{"compound": "LaPdAl6", "space_group": "P4/mmm, #123", "method": "r2SCAN", "mean interband ε2 from 800 to 2500 nm": 34}
{"compound": "Ti2FeRh", "space_group": "P4/mmm, #123", "method": "r2SCAN", "mean interband ε2 from 800 to 2500 nm": 36}